Crystal, Case, Functional, Net spin on all the Hf atoms [electrons], Net spin on all the In atoms [electrons], Net spin on all the O atoms [electrons]
baddeleyite-type HfO2, "vacancy–In defect pair (VO–InHf), defect charge -2, S = 1/2, O position (3 × Hf, d_avg = 2.08 Å), ~C1 point symmetry", PBEsol on HSE06 geometries, 0.60, 0.05, 0.35